Relaxed structures from a DFT study of interstitial H in amorphous In-Hf-Zn oxide (In:Hf:Zn = 3:1:2)

They can include metastable forms and reference structures, such as a clean host or a free molecule. Learned potentials proposed many of the starting structures, and made any amorphous part.

A periodic cell (HHf10In30O85Zn20, charge +1), relaxed in r2SCAN:
146
Lattice="12.2257 0 0 0 12.2257 0 0 0 12.2257" pbc="T T T"
O 6.072 2.673 0.017
Hf 6.878 0.624 0.085
O 10.603 3.877 0.142
Zn 11.377 2.065 0.154
In 3.081 6.653 0.442
Zn 9.384 6.543 0.528
In 6.339 6.558 0.51
O 4.775 8.024 0.451
O 8.004 5.188 0.622
O 4.716 5.121 0.76
O 10.541 9.423 0.824
O 8.772 11.754 0.81
In 2.907 2.98 0.855
In 0.087 4.705 0.889
O 2.899 0.78 1.01
In 8.287 9.736 1.088
O 8.296 2.085 1.169
O 0.856 2.493 1.162
O 2.06 5.033 1.331
O 11.183 6.595 1.314
In 2.389 9.749 1.335
O 11.307 0.464 1.395
O 6.066 0.456 1.912
Hf 0.979 0.651 2.23
In 8.573 4.003 2.244
O 0.798 10.746 2.239
O 2.73 7.855 2.273
In 9.462 0.785 2.43
Zn 4.813 8.175 2.502
In 4.192 0.151 2.627
O 6.271 6.825 2.59
O 4.155 10.232 2.584
Zn 5.019 4.715 2.666
Zn 11.265 9.914 2.657
O 3.503 3.15 2.883
O 12.059 4.447 3.006
O 7.887 9.403 3.033
Zn 6.629 1.711 3.299
O 6.679 3.701 3.251
O 9.657 2.695 3.377
O 9.168 5.813 3.368
In 11.197 6.354 3.426
In 1.953 4.618 3.46
O 2.406 0.172 3.671
O 10.105 11.25 3.675
In 7.866 7.418 3.792
O 0.174 1.424 3.926
O 10.919 8.376 3.893
O 3.764 5.596 3.979
O 8.004 0.624 4.274
In 2.492 7.614 4.309
O 5.02 1.223 4.352
In 11.316 3.106 4.474
O 0.848 6.343 4.514
O 4.592 8.084 4.527
Zn 4.713 9.963 4.504
Hf 8.22 10.662 4.691
Zn 1.931 10.998 4.887
Zn 11.165 0.044 4.956
Zn 7.157 4.361 4.968
In 3.866 2.81 5.079
O 6.28 10.832 5.217
O 1.308 9.145 5.317
O 1.879 3.616 5.356
O 7.022 6.279 5.436
O 8.269 8.749 5.528
In 4.808 6.303 5.738
In 11.545 8.345 5.837
Zn 1.404 1.488 5.924
O 10.482 1.682 5.93
O 5.292 4.132 5.936
O 11.366 4.631 5.91
O 0.53 11.875 5.943
O 3.559 10.533 6.005
In 5 0.066 6.157
Hf 8.411 1.386 6.212
O 8.339 3.521 6.287
O 9.008 11.521 6.335
O 2.875 6.913 6.399
H 6.269 9.501 6.375
In 1.139 5.449 6.52
O 3.277 1.283 6.551
O 9.796 6.946 6.784
O 6.493 1.353 6.962
Hf 7.712 7.448 7.021
In 2.51 8.932 7.13
O 6.155 8.886 7.137
Hf 9.879 4.78 7.228
O 0.295 7.323 7.422
O 10.877 9.502 7.524
Zn 0.09 10.907 7.552
Zn 11.347 1.781 7.69
In 6.362 4.196 7.735
O 0.996 2.149 7.757
O 5.608 6.307 7.771
O 8.039 5.471 8.023
Zn 2.878 0.092 8.193
O 8.632 1.109 8.231
O 4.822 11.904 8.29
O 1.767 4.809 8.444
O 1.829 10.589 8.37
In 9.426 11.247 8.402
O 11.3 0.004 8.493
O 10.457 3.309 8.544
Zn 5.603 10.184 8.5
O 10.93 5.742 8.713
Hf 10.697 7.781 8.715
O 8.481 7.96 8.928
O 7.341 11.087 8.982
Hf 6.509 0.881 9.098
O 2.855 8.187 9.092
O 5.812 2.958 9.234
Hf 1.811 2.957 9.397
In 4.725 7.12 9.494
In 1.524 6.53 9.631
Zn 9.467 1.957 9.792
O 2.195 0.885 9.873
O 0.04 8.238 9.923
O 5.668 8.913 9.982
Zn 0.269 0.343 10.052
In 8.169 6.042 10.08
O 9.718 10.143 10.242
O 0.232 3.149 10.436
O 8.879 4.055 10.385
Hf 10.935 4.509 10.356
In 7.73 9.461 10.389
In 1.752 9.701 10.353
O 7.842 1.28 10.642
O 6.185 5.868 10.62
O 3.36 6.032 10.646
O 5.389 0.413 10.847
O 10.045 6.654 10.845
O 10.776 1 10.909
O 3.165 3.167 11.017
In 5.071 4.003 11.041
O 0.275 5.764 11.182
O 0.385 11.014 11.217
Zn 3.484 0.292 11.321
Zn 5.032 9.739 11.736
O 3.261 10.524 11.698
Zn 7.883 3.283 11.826
In 10.626 11.301 11.888
In 11.753 7.895 11.97
O 6.759 10.57 12.031
O 1.617 8.3 12.103
O 7.956 7.95 12.177

A periodic cell (HHf10In30O85Zn20, charge +1), relaxed in HSE06:
146
Lattice="12.2257 0 0 0 12.2257 0 0 0 12.2257" pbc="T T T"
O 6.082 2.673 0.015
Hf 6.879 0.63 0.086
Zn 11.394 2.062 0.145
O 10.623 3.872 0.134
O 4.768 8.012 0.443
Zn 9.378 6.525 0.524
In 6.345 6.564 0.512
In 3.08 6.651 0.452
O 7.998 5.178 0.669
O 4.728 5.136 0.761
O 10.544 9.425 0.802
O 8.78 11.752 0.809
In 2.877 2.976 0.857
In 0.08 4.715 0.897
O 2.892 0.786 1.013
In 8.293 9.738 1.082
O 8.268 2.081 1.208
O 0.852 2.493 1.175
O 2.053 5.035 1.332
O 11.186 6.599 1.306
In 2.382 9.742 1.329
O 11.31 0.465 1.396
O 6.038 0.448 1.899
Hf 0.978 0.651 2.237
O 0.807 10.75 2.216
In 8.546 4.01 2.296
O 2.721 7.858 2.27
In 9.47 0.787 2.421
Zn 4.8 8.177 2.497
In 4.179 0.143 2.623
O 6.289 6.877 2.576
Zn 11.264 9.927 2.639
O 4.138 10.233 2.589
Zn 5.002 4.686 2.658
O 3.492 3.159 2.875
O 12.067 4.466 3.014
O 7.934 9.406 3.027
Zn 6.626 1.693 3.285
O 9.688 2.699 3.344
O 6.668 3.7 3.284
O 9.176 5.839 3.374
In 11.201 6.369 3.411
In 1.955 4.625 3.463
O 2.405 0.167 3.663
O 10.113 11.265 3.675
In 7.861 7.423 3.796
O 0.187 1.442 3.937
O 10.972 8.381 3.893
O 3.764 5.598 3.974
O 8.015 0.63 4.274
O 5.009 1.225 4.345
In 2.486 7.611 4.304
In 11.312 3.112 4.469
O 0.845 6.347 4.515
O 4.567 8.083 4.529
Zn 4.73 9.956 4.509
Hf 8.231 10.666 4.688
Zn 1.957 11.012 4.913
Zn 11.176 0.058 4.959
Zn 7.121 4.354 5.016
In 3.866 2.806 5.079
O 6.29 10.839 5.209
O 1.346 9.144 5.334
O 1.907 3.635 5.354
O 6.987 6.289 5.438
O 8.259 8.741 5.514
In 4.787 6.309 5.734
In 11.6 8.359 5.817
Zn 1.408 1.491 5.931
O 10.488 1.68 5.928
O 11.378 4.597 5.933
O 0.538 11.871 5.945
O 5.268 4.135 5.964
O 3.584 10.536 6.016
In 5.017 0.076 6.153
Hf 8.419 1.388 6.217
O 8.377 3.51 6.245
O 9.008 11.517 6.339
O 2.864 6.921 6.393
H 6.287 9.497 6.372
O 3.287 1.278 6.537
In 1.135 5.444 6.52
O 9.763 6.915 6.779
O 6.501 1.348 6.963
Hf 7.718 7.441 7.011
In 2.555 8.941 7.128
O 6.169 8.889 7.132
Hf 9.861 4.763 7.22
O 0.254 7.287 7.391
O 10.896 9.483 7.492
Zn 0.096 10.905 7.555
Zn 11.351 1.791 7.691
O 1.003 2.156 7.76
In 6.272 4.251 7.786
O 5.553 6.316 7.785
O 7.998 5.446 8.011
Zn 2.895 0.086 8.196
O 8.63 1.104 8.235
O 4.837 11.908 8.281
O 1.763 4.82 8.449
O 1.839 10.575 8.37
In 9.423 11.261 8.402
O 11.296 0.002 8.483
Zn 5.629 10.188 8.495
O 10.441 3.303 8.553
O 10.898 5.73 8.711
Hf 10.707 7.761 8.671
O 8.486 7.946 8.924
O 7.346 11.092 8.99
Hf 6.51 0.883 9.099
O 2.85 8.18 9.083
O 5.778 2.963 9.239
Hf 1.815 2.963 9.4
In 4.722 7.129 9.523
In 1.532 6.522 9.647
Zn 9.463 1.953 9.799
O 2.204 0.895 9.869
O 0.039 8.21 9.908
Zn 0.271 0.336 10.04
O 5.676 8.912 9.978
In 8.174 6.035 10.058
O 9.698 10.17 10.233
In 1.744 9.685 10.35
O 0.233 3.147 10.426
O 8.878 4.068 10.403
Hf 10.932 4.512 10.358
In 7.735 9.459 10.386
O 7.834 1.29 10.644
O 6.195 5.857 10.622
O 3.355 6.058 10.661
O 5.393 0.409 10.851
O 10.782 0.991 10.911
O 10.035 6.638 10.854
O 3.163 3.188 11.035
In 5.075 3.994 11.067
O 0.273 5.758 11.18
O 0.371 10.995 11.183
Zn 3.484 0.28 11.325
Zn 5.036 9.732 11.737
O 3.252 10.508 11.697
Zn 7.901 3.294 11.861
In 10.627 11.299 11.875
In 11.745 7.883 11.951
O 6.771 10.559 12.028
O 1.601 8.297 12.102
O 7.955 7.954 12.179

A periodic cell (Hf10In30O85Zn20), relaxed in r2SCAN:
145
Lattice="12.2257 0 0 0 12.2257 0 0 0 12.2257" pbc="T T T"
Hf 6.886 0.644 0.091
Zn 11.439 2.087 0.095
O 10.616 3.888 0.13
In 3.111 6.675 0.446
In 6.337 6.594 0.496
Zn 9.374 6.567 0.529
O 4.786 8.073 0.521
O 8.003 5.207 0.643
O 4.728 5.131 0.767
O 10.557 9.448 0.818
O 8.788 11.782 0.833
In 2.961 3.022 0.862
In 0.096 4.72 0.886
O 2.943 0.812 1.025
O 0.894 2.523 1.14
In 8.302 9.767 1.099
O 8.297 2.112 1.162
O 11.333 0.479 1.33
O 2.065 5.065 1.335
O 11.178 6.604 1.32
In 2.41 9.739 1.369
O 6.067 0.465 1.92
Hf 0.995 0.669 2.201
O 0.819 10.765 2.243
In 8.58 4.033 2.259
O 2.718 7.841 2.302
In 9.512 0.837 2.411
Zn 4.807 8.2 2.545
O 6.237 6.786 2.602
Zn 11.276 9.945 2.647
In 4.208 0.109 2.659
Zn 5.043 4.821 2.71
O 4.125 10.211 2.689
O 3.511 3.208 2.887
O 12.065 4.479 3.011
O 7.863 9.405 3.04
O 6.694 3.728 3.234
Zn 6.622 1.741 3.296
O 9.699 2.741 3.36
O 9.144 5.85 3.409
In 11.177 6.381 3.428
In 1.948 4.648 3.463
O 10.105 11.282 3.646
O 2.404 0.235 3.679
O 0.087 1.407 3.826
In 7.803 7.433 3.813
O 10.926 8.412 3.881
O 3.732 5.604 4.06
O 8.03 0.688 4.265
O 5.011 1.236 4.342
In 2.504 7.613 4.34
In 11.357 3.117 4.486
O 0.809 6.379 4.551
O 4.614 8.031 4.569
Zn 4.839 9.869 4.673
Hf 8.205 10.721 4.671
Zn 11.184 0.061 4.935
Zn 1.969 11.017 4.862
In 3.849 2.82 5.039
Zn 7.166 4.4 4.957
O 6.294 10.96 5.168
O 1.829 3.581 5.344
O 1.32 9.18 5.326
O 6.984 6.309 5.488
O 8.227 8.831 5.543
O 5.352 4.059 5.817
In 11.575 8.344 5.817
O 10.502 1.698 5.923
O 11.353 4.626 5.939
In 4.777 6.271 5.886
O 0.568 11.926 5.917
Zn 1.449 1.497 6.022
O 3.57 10.55 6.022
In 5.018 0.108 6.16
Hf 8.434 1.41 6.207
O 8.357 3.537 6.271
O 9.038 11.551 6.303
O 2.821 6.954 6.413
In 1.109 5.467 6.545
O 3.324 1.327 6.619
O 9.84 6.958 6.728
O 6.508 1.398 6.978
Hf 7.747 7.541 6.995
In 2.525 8.969 7.148
Hf 9.831 4.828 7.211
O 0.28 7.34 7.441
O 5.946 8.296 7.456
O 10.904 9.532 7.495
Zn 0.123 10.938 7.515
Zn 11.325 1.815 7.702
In 6.301 4.038 7.695
O 0.978 2.171 7.798
O 5.005 5.685 7.926
O 7.912 5.522 7.972
O 8.658 1.098 8.222
Zn 2.972 0.06 8.251
Zn 5.7 10.02 8.291
O 4.893 11.793 8.265
O 1.835 10.62 8.385
In 9.456 11.247 8.378
O 11.322 0.016 8.463
O 10.443 3.347 8.534
O 1.697 4.826 8.47
O 10.851 5.773 8.72
Hf 10.742 7.815 8.697
O 8.565 7.989 8.913
O 7.368 11.001 8.865
Hf 6.52 0.816 9.108
O 2.865 8.224 9.102
O 5.864 2.86 9.278
Hf 1.822 2.982 9.416
In 4.804 7.155 9.364
In 1.595 6.549 9.666
Zn 9.44 1.983 9.795
O 2.233 0.905 9.88
O 0.051 8.26 9.941
Zn 0.29 0.351 10.016
In 8.189 6.048 10.02
O 5.679 8.941 10.04
O 9.714 10.184 10.25
O 8.87 4.046 10.38
Hf 10.936 4.527 10.351
In 7.728 9.478 10.383
In 1.769 9.716 10.373
O 0.239 3.162 10.455
O 7.875 1.159 10.629
O 6.226 5.913 10.625
O 3.428 6.106 10.66
O 5.393 0.391 10.848
O 10.791 1.025 10.867
O 10.038 6.634 10.877
O 3.179 3.22 11.017
In 5.088 4.055 10.986
O 0.283 5.783 11.172
O 0.397 11.043 11.202
Zn 3.497 0.302 11.354
Zn 5.043 9.762 11.729
O 3.263 10.539 11.738
Zn 7.879 3.34 11.853
In 10.631 11.335 11.871
In 11.755 7.903 11.976
O 6.78 10.6 12.042
O 1.62 8.314 12.124
O 6.081 2.688 12.188
O 7.968 7.98 12.213

A periodic cell (HHf10In30O85Zn20, net moment 1 μB), relaxed in r2SCAN:
146
Lattice="12.2257 0 0 0 12.2257 0 0 0 12.2257" pbc="T T T"
Hf 6.853 0.648 0.06
Zn 11.4 2.069 0.096
O 10.591 3.874 0.107
O 4.756 8.014 0.404
In 6.328 6.604 0.522
Zn 9.361 6.572 0.484
In 3.113 6.654 0.497
O 7.991 5.22 0.638
In 2.907 2.939 0.847
O 4.74 5.133 0.788
O 10.514 9.419 0.788
O 8.761 11.783 0.782
In 0.075 4.682 0.879
O 2.913 0.753 1
O 8.28 2.124 1.14
O 0.857 2.474 1.128
In 8.263 9.766 1.063
O 11.31 0.468 1.322
O 2.052 5.02 1.312
O 11.144 6.573 1.311
In 2.367 9.742 1.262
O 6.079 0.493 1.898
O 0.745 10.723 2.132
Hf 0.998 0.588 2.175
In 8.581 4.024 2.234
O 4.206 10.214 2.171
O 2.714 7.868 2.274
In 9.478 0.833 2.373
Zn 4.857 8.398 2.548
In 4.242 0.005 2.626
O 6.286 7.004 2.573
Zn 11.228 9.908 2.614
Zn 5.001 4.681 2.665
O 3.48 3.156 2.864
O 12.054 4.425 2.993
O 7.933 9.451 3.02
O 6.688 3.737 3.239
Zn 6.606 1.749 3.278
O 9.688 2.717 3.335
In 1.945 4.637 3.444
O 9.146 5.798 3.44
In 11.187 6.327 3.433
O 2.42 0.044 3.611
O 10.086 11.316 3.595
O 0.143 1.357 3.841
In 7.893 7.465 3.781
O 10.872 8.353 3.827
O 3.771 5.558 3.982
O 8 0.686 4.253
O 4.989 1.223 4.3
In 2.483 7.661 4.294
In 11.343 3.068 4.461
O 0.858 6.333 4.47
O 4.573 8.061 4.541
Hf 8.173 10.749 4.652
Zn 11.292 12.214 4.91
In 3.869 2.817 5.024
Zn 7.196 4.427 4.951
Zn 2.092 10.981 4.965
O 6.248 10.941 5.102
O 1.854 3.583 5.331
O 1.286 9.181 5.273
H 11.25 10.553 5.337
O 6.985 6.341 5.449
O 8.284 8.825 5.507
Zn 5.194 9.44 5.624
In 4.758 6.241 5.761
In 11.436 8.478 5.794
O 10.517 1.626 5.877
O 5.344 4.082 5.855
O 11.358 4.632 5.884
Zn 1.443 1.594 5.986
O 0.688 11.981 5.978
In 5.008 0.095 6.11
Hf 8.421 1.414 6.188
O 8.406 3.547 6.221
O 3.575 10.44 6.197
O 8.943 11.553 6.323
O 2.81 6.896 6.359
In 1.091 5.497 6.515
O 3.302 1.298 6.555
O 9.823 6.989 6.747
O 6.493 1.402 6.932
Hf 7.718 7.551 6.971
Hf 9.853 4.837 7.184
O 6.058 8.665 7.231
In 2.296 8.83 7.178
O 0.281 7.456 7.343
Zn 0.061 10.96 7.513
O 10.825 9.557 7.58
Zn 11.299 1.824 7.668
In 6.298 4.157 7.72
O 0.939 2.227 7.757
O 5.269 6.016 7.834
O 7.968 5.514 7.959
O 8.626 1.137 8.211
Zn 2.914 12.216 8.177
O 4.86 11.896 8.254
O 1.723 4.84 8.442
Zn 5.631 10.142 8.416
O 1.752 10.563 8.375
In 9.406 11.264 8.386
O 11.273 0.043 8.451
O 10.414 3.355 8.51
O 10.962 5.766 8.667
Hf 10.695 7.799 8.704
O 8.495 7.984 8.904
O 7.333 11.084 8.941
Hf 6.494 0.888 9.077
O 2.805 8.14 9.119
O 5.798 2.936 9.245
Hf 1.799 2.972 9.387
In 4.724 7.142 9.487
In 1.561 6.488 9.73
O 2.185 0.889 9.805
Zn 9.436 1.987 9.779
O 0.021 8.22 9.926
Zn 0.257 0.345 10.005
In 8.138 6.063 10.019
O 5.639 8.943 9.994
O 9.678 10.179 10.244
Hf 10.903 4.53 10.326
In 1.706 9.687 10.336
O 0.215 3.176 10.418
O 8.847 4.076 10.364
In 7.693 9.48 10.374
O 7.831 1.273 10.622
O 6.188 5.896 10.629
O 3.403 5.995 10.69
O 5.371 0.427 10.823
O 10.022 6.639 10.804
O 10.765 1.021 10.856
O 3.147 3.156 11.011
In 5.03 4.057 11.025
O 0.239 5.764 11.196
O 0.351 11.027 11.18
Zn 3.462 0.285 11.286
O 3.215 10.532 11.581
Zn 7.846 3.329 11.818
Zn 4.992 9.766 11.776
In 10.606 11.321 11.861
In 11.736 7.888 11.979
O 6.735 10.599 12.02
O 1.6 8.267 12.082
O 6.043 2.701 12.207
O 7.954 7.98 12.15

A periodic cell (HHf10In30O85Zn20, net moment 1 μB), relaxed in HSE06:
146
Lattice="12.2257 0 0 0 12.2257 0 0 0 12.2257" pbc="T T T"
Hf 6.814 0.696 0.053
O 10.639 3.859 0.114
Zn 11.424 2.049 0.151
O 4.736 8.014 0.359
In 3.11 6.649 0.485
In 6.325 6.633 0.51
Zn 9.344 6.607 0.531
O 7.981 5.239 0.68
O 10.525 9.392 0.713
O 4.752 5.164 0.788
O 8.792 11.791 0.827
In 2.88 2.926 0.859
In 0.073 4.716 0.895
O 2.909 0.751 1.036
In 8.235 9.795 1.091
O 8.231 2.175 1.167
O 0.855 2.443 1.181
In 2.446 9.732 1.203
O 2.053 5.01 1.302
O 11.175 6.606 1.311
O 11.292 0.462 1.49
O 6.07 0.503 1.903
O 4.255 10.233 2.121
O 0.856 10.735 2.079
Hf 1.024 0.605 2.243
In 9.422 0.907 2.345
In 8.545 4.075 2.294
O 2.721 7.884 2.262
Zn 11.535 9.671 2.34
O 6.298 7.079 2.542
Zn 4.849 8.414 2.549
In 4.25 0.001 2.643
Zn 4.978 4.655 2.65
O 3.473 3.168 2.872
O 12.082 4.471 3.011
O 7.974 9.496 3.049
Zn 6.61 1.738 3.286
O 9.725 2.76 3.304
O 6.675 3.738 3.284
In 1.954 4.652 3.444
O 9.159 5.879 3.408
In 11.182 6.375 3.407
O 2.446 0.021 3.645
In 7.856 7.483 3.795
O 10.984 8.475 3.814
O 3.758 5.607 3.948
O 10.214 11.057 3.945
O 0.259 1.432 3.969
H 10.459 10.115 4.083
O 8.112 0.64 4.178
O 4.999 1.244 4.315
In 2.495 7.642 4.281
In 11.345 3.108 4.464
O 0.788 6.415 4.519
O 4.567 8.086 4.545
Hf 8.086 10.721 4.727
Zn 11.29 0.078 4.997
In 3.857 2.818 5.05
Zn 7.139 4.405 5.019
Zn 2.094 10.97 5.016
O 6.182 10.975 5.092
O 1.905 3.664 5.34
O 1.336 9.147 5.31
O 6.961 6.335 5.439
O 8.225 8.798 5.514
In 4.753 6.257 5.736
Zn 5.174 9.444 5.66
In 11.614 8.31 5.772
Zn 1.409 1.515 5.941
O 10.5 1.657 5.898
O 5.292 4.109 5.921
O 11.39 4.593 5.934
O 0.634 11.869 5.984
In 4.983 0.118 6.131
Hf 8.417 1.425 6.216
O 8.43 3.539 6.195
O 3.579 10.446 6.256
O 2.827 6.88 6.355
O 8.874 11.566 6.37
O 3.273 1.284 6.524
In 1.143 5.434 6.518
O 9.806 6.955 6.727
O 6.496 1.385 6.921
Hf 7.673 7.52 7.002
Hf 9.853 4.822 7.191
O 6.105 8.747 7.239
In 2.36 8.818 7.198
O 0.322 7.346 7.389
O 10.88 9.499 7.421
Zn 0.045 10.914 7.545
Zn 11.314 1.836 7.692
O 0.96 2.201 7.727
In 6.229 4.25 7.791
O 5.379 6.178 7.812
O 7.968 5.484 7.973
O 8.624 1.187 8.222
Zn 2.893 12.191 8.176
O 4.852 11.933 8.267
Zn 5.644 10.184 8.447
O 1.749 10.529 8.394
In 9.376 11.316 8.405
O 11.257 0.034 8.46
O 10.421 3.354 8.536
O 1.766 4.807 8.451
Hf 10.706 7.807 8.621
O 10.887 5.775 8.699
O 8.521 7.971 8.904
O 7.326 11.13 8.98
Hf 6.475 0.916 9.085
O 2.822 8.124 9.134
O 5.75 2.96 9.242
Hf 1.8 2.942 9.379
In 4.746 7.167 9.534
In 1.586 6.47 9.696
O 2.172 0.874 9.805
Zn 9.427 2.007 9.826
O 0.006 8.226 9.882
Zn 0.241 0.337 10.018
In 8.175 6.053 10.023
O 5.673 8.959 10.001
O 9.672 10.211 10.207
Hf 10.915 4.522 10.341
In 1.684 9.677 10.342
O 0.216 3.15 10.399
O 8.861 4.064 10.396
In 7.712 9.49 10.384
O 7.815 1.275 10.628
O 6.218 5.89 10.624
O 3.43 5.976 10.678
O 5.353 0.454 10.832
O 10.76 1.012 10.92
O 10.017 6.602 10.879
O 3.128 3.137 11.032
In 4.987 4.082 11.043
O 0.267 5.758 11.169
O 0.332 11.022 11.186
Zn 3.44 0.288 11.293
O 3.222 10.53 11.545
Zn 5.017 9.783 11.773
Zn 7.822 3.394 11.859
In 11.733 7.822 11.889
In 10.592 11.309 11.854
O 6.758 10.633 12.022
O 1.591 8.26 12.063
O 6.022 2.724 12.189
O 7.949 8.026 12.171

A periodic cell (HHf10In30O85Zn20, charge -1), relaxed in r2SCAN:
146
Lattice="12.2257 0 0 0 12.2257 0 0 0 12.2257" pbc="T T T"
Hf 6.868 0.63 0.071
Zn 11.426 2.074 0.055
O 10.589 3.866 0.105
O 4.769 8.014 0.423
In 3.116 6.648 0.5
In 6.332 6.597 0.527
Zn 9.365 6.557 0.483
O 7.993 5.209 0.645
O 4.738 5.125 0.787
O 10.515 9.411 0.777
O 8.753 11.785 0.764
In 2.923 2.945 0.856
In 0.069 4.675 0.888
O 2.933 0.761 0.977
O 0.869 2.473 1.117
In 8.282 9.77 1.074
O 11.312 0.454 1.25
O 8.293 2.113 1.15
O 2.048 5.019 1.32
O 11.136 6.558 1.32
In 2.362 9.731 1.261
O 6.083 0.487 1.905
Hf 0.983 0.571 2.143
O 0.732 10.708 2.114
In 8.582 4.014 2.243
O 4.194 10.209 2.182
O 2.725 7.856 2.265
In 9.517 0.83 2.365
In 4.239 0.008 2.616
O 6.257 6.928 2.594
Zn 4.867 8.391 2.552
Zn 11.201 9.906 2.619
Zn 5.024 4.736 2.683
O 3.498 3.173 2.866
O 12.047 4.407 3
O 7.856 9.422 3.013
O 6.688 3.734 3.243
Zn 6.609 1.745 3.287
O 9.682 2.713 3.353
In 1.943 4.625 3.449
O 9.13 5.779 3.463
In 11.181 6.306 3.464
O 10.009 11.305 3.523
O 2.411 0.075 3.58
O 0.024 1.291 3.734
In 7.878 7.451 3.782
O 10.861 8.32 3.793
O 3.762 5.562 4.005
O 7.983 0.698 4.281
O 4.982 1.215 4.299
In 2.509 7.641 4.286
In 11.363 3.029 4.465
O 0.882 6.311 4.458
O 4.598 8.056 4.548
Hf 8.187 10.756 4.636
Zn 7.214 4.429 4.947
Zn 11.301 12.163 4.925
In 3.875 2.82 5.017
Zn 2.105 11.03 4.963
O 6.254 10.949 5.099
O 1.386 9.196 5.22
O 1.834 3.541 5.317
H 11.255 10.487 5.417
O 6.98 6.337 5.463
O 8.28 8.823 5.504
Zn 5.201 9.453 5.62
In 11.464 8.689 5.737
O 5.353 4.083 5.84
In 4.758 6.239 5.788
O 10.52 1.614 5.885
O 11.346 4.631 5.866
O 0.777 12.071 5.99
In 5.026 0.109 6.122
Zn 1.498 1.631 6.082
Hf 8.431 1.404 6.192
O 8.406 3.546 6.23
O 3.606 10.489 6.208
O 8.917 11.547 6.329
O 2.808 6.905 6.372
In 1.047 5.555 6.522
O 3.373 1.372 6.62
O 9.787 6.965 6.78
O 6.498 1.427 6.95
Hf 7.726 7.549 6.971
Hf 9.852 4.845 7.184
O 6.034 8.636 7.238
In 2.308 8.859 7.155
O 0.235 7.531 7.258
Zn 0.045 10.994 7.434
Zn 11.293 1.83 7.67
In 6.306 4.113 7.705
O 10.784 9.579 7.695
O 0.916 2.279 7.804
O 5.234 5.958 7.854
O 7.951 5.497 7.967
O 8.624 1.115 8.223
Zn 2.922 12.208 8.169
O 4.871 11.892 8.271
O 11.278 0.047 8.431
O 1.72 4.873 8.436
Zn 5.631 10.13 8.412
O 1.729 10.572 8.358
In 9.416 11.242 8.394
O 10.401 3.357 8.518
O 11.03 5.75 8.644
Hf 10.694 7.795 8.663
O 8.48 7.98 8.918
O 7.33 11.069 8.941
Hf 6.505 0.876 9.086
O 2.801 8.149 9.099
O 5.813 2.928 9.261
Hf 1.812 3.004 9.403
In 4.715 7.136 9.473
In 1.553 6.5 9.749
O 2.197 0.907 9.796
Zn 9.437 1.985 9.773
O 0.027 8.19 9.915
Zn 0.271 0.338 9.97
In 8.124 6.058 10.015
O 5.631 8.932 9.998
Hf 10.898 4.54 10.321
In 1.695 9.685 10.317
O 9.644 10.206 10.288
O 0.233 3.207 10.439
O 8.842 4.077 10.368
In 7.683 9.475 10.388
O 7.837 1.273 10.633
O 6.179 5.898 10.638
O 3.392 6.017 10.696
O 5.383 0.417 10.834
O 10.782 1.029 10.82
O 10.017 6.612 10.792
O 3.166 3.173 11.021
In 5.059 4.042 11.033
O 0.234 5.77 11.217
O 0.353 11.028 11.158
Zn 3.47 0.283 11.278
O 3.209 10.525 11.573
Zn 7.866 3.311 11.826
Zn 4.984 9.761 11.778
In 10.608 11.329 11.848
In 11.732 7.874 11.979
O 6.727 10.584 12.037
O 1.596 8.265 12.076
O 6.06 2.692 12.223
O 7.959 7.97 12.169
